the reaction H2O* + F* → HF* + OH* on Mo(111)
functional: harmonic transition-state theory on r²SCAN+rVV10//rev-vdW-DF2
remark: the same calculation in rev-vdW-DF2 missed its lab check on barriers
log10 of the reverse reaction rate per site in s⁻¹ at unit coverages and 300 °C: 11.4

I transfer from adsorbed cyclo[CH(SiI₃)CHCHCHCH] to the Si-terminated tetragonal MoSi₂(112) surface to form adsorbed cyclo[CH(SiI₂)CHCHCHCH]
functional: harmonic transition-state theory on r²SCAN+rVV10//rev-vdW-DF2
remark: the same calculation in rev-vdW-DF2 missed its lab check on barriers; the surface itself rearranges; the barrier may be too low, as DFT didn't follow the whole path
log10 of the reverse reaction rate per site in s⁻¹ at unit coverages and 300 °C: -4.4

splitting of surface-bound O₃ into surface-bound O₂ and O on the ruthenium (0001) surface already carrying 1.3 cyclopentadienyl ligands per square nanometer, 1.59 nm² cell
functional: harmonic transition-state theory on optB88-vdW//rev-vdW-DF2
remark: the same calculation in rev-vdW-DF2 missed its lab check on clean surfaces' barriers; an adsorbed state may be short-lived; it may split as it lands; no saddle, as the path falls straight to the products; may be too fast, as any rise to the separated fragments isn't counted; a reactant or product has no intact minimum; further bonds break past the saddle
log10 of the reverse reaction rate per site in s⁻¹ at unit coverages and 300 °C: -14.8

reaction Ti(CH3)Cp2* → Ti(CH3)(Cp)* + (Cp)* on Si-terminated C54-TiSi2(111)
functional: harmonic transition-state theory on rev-vdW-DF2
remark: this method missed its lab check on barriers; the surface itself rearranges; a much lower path may exist; DFT didn't follow the whole path
log10 of the reverse reaction rate per site in s⁻¹ at unit coverages and 300 °C: 2.6

the reaction HCl* → Cl* + H* on Rh(111)
functional: harmonic transition-state theory on optB88-vdW//rev-vdW-DF2
remark: the same calculation in rev-vdW-DF2 missed its lab check on barriers; no saddle was found on the path
log10 of the reverse reaction rate per site in s⁻¹ at unit coverages and 300 °C: 2.4
log10 of the reaction probability per incident gas molecule at 300 °C: 0.0